Simulation summary

With r²SCAN, we obtain for KBa$_{2}$AgBr$_{6}$ (R3) (remark: doubtful) a hole mass (harmonic mean over directions) of 5.077 m_e.
With AM05, we obtain for NaLa2TaS6 (R3) a hole mass (harmonic mean over directions) of 0.712 m_e.
With r²SCAN+D3(BJ)-ATM, we obtain for CaV$_{2}$PdO$_{8}$ (P$\bar{3}$) (remark: doubtful) a hole mass (harmonic mean over directions) of 4.867 m_e.
With optB88-vdW, we obtain for SnZn$_{4}$Se$_{5}$ (I$\bar{4}$m2) a hole mass (harmonic mean over directions) of 0.805 m_e.
Calculations on ordered InP$_{0.75}$Sb$_{0.25}$ (P$\bar{4}$3m) with r²SCAN yield a hole mass (harmonic mean over directions) of 0.091 m_e.
Calculations on AgIn$_{5}$S$_{8}$ (P$\bar{4}$2m) with r²SCAN yield a hole mass (harmonic mean over directions) of 1.316 m_e.
With HLE17, we obtain for Sb$_{3}$GaS$_{4}$Te$_{2}$ (Cm) (remark: doubtful) a hole mass (harmonic mean over directions) of 0.765 m_e.
Calculations on Ca$_{3}$PbS$_{4}$ (P4/mmm) with r²SCAN yield a hole mass (harmonic mean over directions) of 0.192 m_e.
With r²SCAN+rVV10, we obtain for FrCsPb$_{2}$F$_{6}$ (Fm$\bar{3}$m) a hole mass (harmonic mean over directions) of 0.348 m_e.
Calculations on Zn2GaBiO6 (R3) with HSE (remark: doubtful) yield a hole mass (harmonic mean over directions) of 2.719 m_e.
Calculations on Li$_{4}$CuNBrCl (Imm2) with HISS yield a hole mass (harmonic mean over directions) of 1.167 m_e, a shear modulus (Hill average) of 20.90 GPa, a Young's modulus (Hill average) of 53.18 GPa, a highest zone-centre vibration of the computed cell of 770.0 cm⁻¹, an energy of mixing from Li4CuNBr2 and Li4CuNCl2 in the Immm structure of 3.959 meV/atom and a Poisson's ratio (Hill average) of 0.272.
With r²SCAN, we obtain for Hf$_{2}$Ir$_{2}$BiSb (P$\bar{4}$m2) a hole mass (harmonic mean over directions) of 0.174 m_e.
With r²SCAN, we obtain for Rb$_{2}$CaBr$_{2}$I$_{2}$ (I4/mmm) (remark: doubtful) a hole mass (harmonic mean over directions) of 1.747 m_e.
With HSE, we obtain for Ca$_{2}$CdTeO$_{6}$ (R3) (remark: doubtful) a hole mass (harmonic mean over directions) of 2.425 m_e.
With r²SCAN+rVV10, we obtain for SnTiO$_{3}$ (P2$_{1}$/m) a hole mass (harmonic mean over directions) of 1.127 m_e.
With r²SCAN+D3(BJ)-ATM, we obtain for ordered Ga$_{0.4}$In$_{0.6}$N (R3m) a hole mass (harmonic mean over directions) of 0.144 m_e.